Computed values

Calculations on a film of W₂C(010) [Pbcn] on AlN(101̄0) [P6₃mc] with r2SCAN+rVV10 (remark: this method failed a lab check: work of separation) yield a work of separation of 3.48 J/m².
With r2SCAN+rVV10, we obtain for a film of AlInAs₂(100) [P4̄m2] [zincblende (110)] on Ba₄Ta₂O₉(101̄0) [P6₃/m] a work of separation of 0.96 J/m², a shortest distance across of 1.77 Å and an interface dipole of 2.61 eV.
Calculations on a film of YB₄(100) [P4/mbm] on InSe(0001) [P6̄m2] with r2SCAN+rVV10 (remark: this method failed a lab check: work of separation) yield a work of separation of 1.12 J/m².
Calculations on a film of Ag₃Sn(001) [Pmmn] on W₂C(101) [Pbcn] with r2SCAN+rVV10 yield a work of separation of 2.76 J/m², a shortest distance across of 2.31 Å and a contact potential of 0.10 eV.